Simulation summary

Calculations on a Ga atom (bonded to 4 O; 3.26 Å from the defect) at an O vacancy holding two H (charge +2; as one H on metal and a hydroxyl; the missing O was bonded to 3 Ga; nearest metals Ga at 1.8 Å, Ga at 1.8 Å, Ga at 2.3 Å, Ga at 2.9 Å and Ga at 3.3 Å) in amorphous Ga2O3 with DFT (r2SCAN) (remark: not checked against measurements; a learned potential made the glass; without the cell's charged background, about 0.2 eV higher per unit of positive charge; with the core hole its sign may differ) yield a Ga 1s XPS binding energy shift (initial-state approximation) referenced to the mean of all Ga sites in the defect-free film of 0.42 eV and a defect-induced initial-state shift in the Ga 1s binding energy of the same atom of -0.02 eV. With DFT (r2SCAN), we obtain for interstitial O in bixbyite Y2O3 (spin-polarized, total moment 0 μB at charge state +2 and 1 μB at charge state +1) (remark: one charge would lose its carrier to a band; the host itself traps this carrier about as well; this method missed its lab check) a (2+/+) double donor level above the valence band of -0.40 eV and a (2+/+) double donor level below the conduction band of 5.08 eV. With binary-encounter-Bethe (BEB) theory on G0W0 levels//ωB97X-D3(BJ), we obtain for gaseous MoOS2 (name: oxodisulfidomolybdenum) (remark: not checked against measurements) a k_ion (Maxwellian electrons, kBT = 2 eV) of 5.8e-16 m³/s, a k_ion (Maxwellian electrons, kBT = 3 eV) of 4.4e-15 m³/s, a k_ion (Maxwellian electrons, kBT = 5 eV) of 2.5e-14 m³/s and a k_ion (Maxwellian electrons, kBT = 10 eV) of 1.2e-13 m³/s. Calculations on an F atom (bonded to Ti of the surface) of reacted ClF3 (split into ClF2 (on O) and F (on Ti)) on clean (101) face of TiO2 in the anatase structure (surface coverage 0.86 nm⁻²) with PBEsol ΔSCF on r²SCAN+rVV10 geometries (remark: not checked against measurements; other products may be lower) yield a F 1s CLS relative to gas-phase ClF3 (F bonded to Cl, averaged over 3 atoms) of -3.78 eV. Calculations on substitutional H on the Si site 3.5 Å below the Ni-terminated δ-Ni2Si(100) surface (b<a<c, H to one side of the vacancy, vacancy creation included) with r²SCAN+rVV10 on rescaled rev-vdW-DF2 geometries (remark: the same calculation in rev-vdW-DF2 missed its lab check on pure metals; the clean slab may be magnetic) yield a substitutional formation energy of H on the Si site relative to ½ H2(g) and bulk Si of 2.08 eV. With HSE06-D3(BJ)//r²SCAN+rVV10, we obtain for the ligand transfer F* + GeCl4 → Cl* + GeFCl3, which hands Cl to a top Si atom (originally bonded to 3 O and 1 F) on amorphous SiO2 with 4.1 F/nm² (A = 1.45 nm² per surface cell) (remark: r2SCAN+rVV10 missed its lab check on barriers; one patch of a glass that a learned potential made; the surface is metastable, as it has a lower form) an Ea from the adsorbed state of 2.18 eV, an ETS relative to the separated reactants of 1.51 eV, a reverse reaction barrier with the products still adsorbed of 1.02 eV and an overall activation energy with desorption included, taken as the largest climb from any state to a later one of 2.18 eV. With PBEsol ΔSCF on r²SCAN+rVV10 geometries, we obtain for an F atom (bonded to 3 Pd of the surface; one of 2 alike) of reacted ClF3 (split into Cl (on Pd) and 3 × F (on Pd)) on bare Pd(111) (coverage 0.95 per nm²) (remark: its lab check passed, but had no case like this; other products may be lower) a binding energy of the F 1s photoemission line (zero at the Fermi level, calibrated using one measured line) of 682.05 eV. With RPBE//rev-vdW-DF2, we obtain for the reaction HCN* → CH* + N* on Si-terminated tetragonal WSi2(112) precovered with 12.1 N per nm² (1.24 nm² cell) (remark: the layer has a lower arrangement that the search missed; the barrier may be too high, as the path starts above the reactants' lowest state; the saddle has no imaginary mode on a rigid slab; the surface itself rearranges; counts from the reactant's rearranged layer; the top may be too high, as its layer is in a higher form than the reactant's; may include a further rebuilding of the surface; a lower path, on which other bonds change too, may exist; the barrier may be too low, as DFT didn't follow the whole path; any barrier to entering the layer is left out) an energy of the activated complex relative to the reactant in the gas phase of 0.74 eV. Calculations on a C atom (bonded to 3 H and C; one of 3 alike) of intact adsorbed GaEt3 on W(110) (clean surface) (surface coverage 0.88 nm⁻²) with PBEsol ΔSCF on r²SCAN+rVV10 geometries (remark: not checked against measurements; at best metastable, as a reacted form is lower) yield a C 1s core-level shift vs. C bonded to 3 H and C in gaseous TEGa (adsorbate-free surface work function added) of -0.91 eV. With B3LYP-D4/C-PCM, we obtain for the first intermediate in the aqueous cleavage of the Si-N bond of SiF2-NH in the ring SiF2NH(SiH2NH)3 (a cluster model of silicon nitride) by HF (3 further explicit waters, etchant at 1 mol/L, associative path; at this point: adduct) a Si–N(leaving group) distance of 1.733 Å. Calculations on vacancy-mediated migration of Ni in RhSi [Pnma, no. 62] (Rh-substitutional, in a pair with V_Rh, axes chosen so that c > a > b) with optB86b-vdW on r²SCAN geometries (remark: the same calculation in r2SCAN missed its lab check) yield a Q at fixed vacancy concentration of 2.42 eV. Calculations on interstitial P beneath the mixed Si/Ti-terminated (131) surface of C54 TiSi2 (a < b < c setting, P coverage 1.4 nm⁻², lowest-energy site ≤ 2.15 Å deep) with r²SCAN+rVV10 on rescaled rev-vdW-DF2 geometries (remark: the same calculation in rev-vdW-DF2 missed its lab check on pure metals; a host atom moved far off its site; metastable, as a structure with a displaced host atom lies over 1 eV lower) yield an incorporation energy of P with μ_P = E(PH3) − 3/2 E(H2) (gas-phase molecules, negative when exothermic) of 2.37 eV and a ΔE relative to on-surface P of 4.12 eV. Calculations on atomic H on CoSi2(111), Si termination, precovered by 6.1 Si per nm² (lateral cell area: 1.49 nm²) with optB88-vdW//rev-vdW-DF2 (remark: the same calculation in rev-vdW-DF2 missed its lab check on clean surfaces; the surface itself rearranges) yield an E_form (ref. H2(g)) of -0.55 eV. With DFT (PBEsol), we obtain for the band of the O-H stretch of weakly hydrogen-bonded OH bonded to Ga and In (one mode per cell) at the reacting site after the step O-SiH2(NEt2)* + H2O → O-SiH2(OH)* + HNEt2 (earlier: SiH2(NEt2)2 binds at O-H and loses NEt2 as HNEt2) on a-InGaZnO4 terminated by OH at an areal density of 6.9 nm⁻² (A_cell = 1.2 nm²) (remark: not checked against measurements; one small patch, and a learned potential made the glass; the product may have lower forms; rough, from few k-points) an integrated IR absorption intensity per cell, summed over both in-plane polarisations of 240 km/mol. Calculations on a single Ru adatom on 1.5% biaxially tensile-strained Ag(111) with DFT (PBEsol) (remark: the same calculation in r2SCAN+rVV10 missed its lab check on metal adatoms) yield an adsorption energy relative to the free atom (negative = bound) of -3.045 eV. Calculations on Al(C2H5)F(ads) → AlF(ads) + C2H5(ads) on NiAl(100) with Al termination with harmonic transition-state theory on r²SCAN+rVV10//rev-vdW-DF2 (remark: the same calculation in rev-vdW-DF2 missed its lab check on barriers) yield a log10 of the rate constant of the forward reaction in s⁻¹ at 200 °C of 6.5, a log10 of the rate constant of the forward reaction in s⁻¹ at 300 °C of 7.5, a log10 of the rate constant of the forward reaction in s⁻¹ at 400 °C of 8.3 and a common logarithm of the rate constant of the back reaction in s⁻¹ per site, at 300 °C and unit coverages of 4.5. With r²SCAN+rVV10, we obtain for the etch step SF6(g) → 2 F (each on 1 Si) + SF4 (near the surface, with no covalent bond to it), with the surface's Si-Si parted (SF6 breaking its S-F bond) on Si(111)-(2×2) in the adatom/rest-atom reconstruction, adsorbate-free (A = 1.54 nm² per surface cell) (remark: not checked against measurements) a binding energy of the reactant on the surface before reaction (negative if bound) of -0.27 eV and a reaction energy ΔEr from the isolated reactants to the product of -4.31 eV. Calculations on an O atom (bonded to 2 Hf at 1.92 to 1.97 Å with an angle of 109°; 3.2 Å from the defect's centre; 0.3 Å into the monoclinic HfO2 from the interface) at an O vacancy (charge -2; 3.5 Å into the monoclinic HfO2 from the interface) in a stack of monoclinic HfO2(001)/amorphous SiO2 stack with r²SCAN ΔSCF on HSE06 geometries (remark: atoms' shifts narrowly missed their lab check; one small model of the interface) yield an O 1s CLS vs. the average BE in the defect-free m-HfO2 interior of -1.74 eV. Calculations on an ordered alloy with Re on 1 of 16 Ru sites in Ru [P63/mmc] (neutral Ru15Re cell of symmetry P-6m2, in tension along [0001], other stresses relaxed) with DFT (r2SCAN) yield a volume change at 1% tensile strain of 0.5 %, a volume change at 2.5% tensile strain of 1.4 %, a volume change at 5% tensile strain of 3.0 %, a volume change at 7.5% tensile strain of 4.6 %, a volume change at 8.8% tensile strain of 5.5 % and a volume change at 10% tensile strain of 6.4 %. Calculations on a neutral S atom on Si's site in unpassivated Si(111)-2×2 surface with silicon adatoms (lateral cell area of 1.54 nm²) with r²SCAN+rVV10 (remark: includes a rearrangement of the surface; the dopant has lost some of that site's bonds) yield a mean length of the S atom's bonds to the host (in an adatom's place) of 2.52 Å. With DD-r²SCAN, we obtain for the complex formed by substitutional Ge on the Si site and substitutional S on the C site in 4H-SiC [P63mc, no. 186] (at h-C and h-Si lattice sites, total magnetization 0 μB for q = +2 and 1 μB for q = +1) (remark: the pair isn't bound at some charges; from an extrapolated curve; such barriers missed their lab check, and real ones can be far lower) an Eb,n (classical, CC diagram, q = +2 before capture) of 0.13 eV, an electron capture barrier from Marcus theory (initial charge state +2) of 0.02 eV and a Marcus hole-capture barrier, q = +1 of 1.89 eV. With HSE06 ΔSCF, we obtain for a C atom (bonded to 1 H at 1.09 Å, 1 C at 1.70 Å and 2 Si at 1.86 to 1.87 Å; 3.8 Å from the defect's centre; 0.1 Å into the amorphous SiO2 from the interface at the Si face (0001) of 4H-SiC) at an O vacancy (charge +2; 2.7 Å into the amorphous SiO2 from the interface at the Si face (0001) of 4H-SiC) in a stack of SiO2 on the polar faces of 4H-SiC (remark: atoms' shifts narrowly missed their lab check; one small model of the interface; includes this model's interface dipole; not converged with the cell's size) a C 1s CLS vs. the mean BE inside defect-free 4H-SiC of 2.86 eV. With r²SCAN+rVV10, we obtain for a ferroelectric Pca2_1 Hf0.5Zr0.5O2(001) film sandwiched between Ta-terminated TaN(111) electrodes under short-circuit conditions (8 cation planes thick, ordered alloy, rock-salt TaN strained to fit the film, abrupt single-domain model, polarization counted from cubic fluorite, with 1/2 O removed and 1/2 N added for each outermost cation at its top interface, polarized toward the top interface) (remark: not checked against measurements; an electrode reconstructed; an electrode reconstructed in the reference capacitor; includes any change in the interface's reconstruction) an energy change from the stoichiometric interface (relative to O2 and N2 at 0 K, uncorrected) of 2.29 eV per O replaced. Calculations on the complex formed by substitutional N on the S site and substitutional Nb on the Mo site in 2H-MoS2 (2H polytype, at the measured lattice, charge 0, atom: Mo with 1 N at 2.00 Å and 5 S at 2.40 to 2.43 Å, 2.0 Å from the defect) with DFT (r2SCAN) yield a QTAIM atomic charge of Mo in the ground state of 1.40 e and a change in Mo Bader charge relative to the perfect crystal of 0.14 e.